The etch step (*Ge)2GeF2 + F(g) → (*Ge)GeF3 + *Ge• (F• breaking the Ge-Ge back bond; once the site has reacted with 1 HF) on Ge(111), with one H on each top Ge atom (1.25 nm² cell) was studied in RPBE//r2SCAN+rVV10 (remark: not checked against measurements), where its reaction energy (from the separated reactants to the product, at the best site found) equals -3.26 eV. CoH(PF3)3* dissociation into CoH(PF3)2* and PF3* on the Co/Si-terminated CoSi2(110) surface was studied in RPBE//rev-vdW-DF2 (remark: this method puts whole depositions too far uphill), where its reaction energy (each species adsorbed separately) equals -0.78 eV. Al(CH3)3I(ads) → Al(CH3)2I(ads) + CH3(ads) on Al/Cu-terminated θ CuAl2(101) was studied in rev-vdW-DF2 (remark: this method puts whole depositions too far uphill; an adsorbate has partly split), where its reaction energy (each species adsorbed separately) equals -0.55 eV. Within optB88-vdW//rev-vdW-DF2, the surface reaction CH2CH_ads → C2H2_ads + H_ads on single-crystal Rh(100) (remark: not checked against measurements) is found to have a reaction energy (each species adsorbed separately) of -0.59 eV. Within optB88-vdW//rev-vdW-DF2, H2O2* dissociation to OOH* and H* on the Ir(111) surface with 1.9 preadsorbed EtCp ligands per nm² (supercell area of 1.61 nm²) (remark: not checked against measurements; an adsorbed state may be short-lived) is found to have a reaction energy (each species adsorbed separately) of -0.09 eV.